[HSEsol] diamond cubic Si in Fd-3m, (001) surface, 13.7 Å film, hydrogen-capped: calculated smallest direct gap = 1.614 eV; vs observed: bulk Si (diamond, Fd-3m): smallest direct gap 3.4 eV (approximate)
[PET-OMAD-S+D3(BJ) (machine-learned potential)] Cd₂AsPSe₆ in R3: bulk modulus = 37 GPa
[PET-MAD-S 1.6+D3(BJ) (machine-learned potential)] beta-InSe, 2D sheet, 1 layer: cleavage energy = 0.3 J/m2
[r2SCAN+SOC] ordered Sn₀.₅Ge₀.₅(100) surface in Fmmm, 8.2 Å film: work function = 4.3 eV
[SevenNet-l3i5 (machine-learned potential)] ScGaO3 in R32: volume = 11 Å³/atom
[DFT-PBE] ordered Sn₀.₅Ge₀.₅Te₀.₇₅Se₀.₂₅ in Cm: energy of mixing from SnGeTe2 and SnGeSe2 in the Pm structure = 4.364 meV/atom, highest zone-centre vibration of the computed cell = 168.7 cm⁻¹
[HSE06@PBE] m-GaTe, 2D sheet, 1 layer: electron affinity = 3.5 eV
[DFT (r2SCAN)] hcp Gd: net magnetic moment = 7.9 μB/atom; vs observed: saturation moment per atom 7.55 μB (magnetization)